{"compound": "Cd5S3Te2", "space_group": "I-4m2, no. 119", "system": "[001] axis strained uniaxially by -1.5%", "method": "optB88-vdW", "computed min. direct gap [eV]": 0.378}
{"compound": "Al2BP3", "space_group": "P3m1, no. 156", "system": "[0001] axis strained uniaxially by +2%", "method": "DFT-r2SCAN", "computed min. direct gap [eV]": 1.613}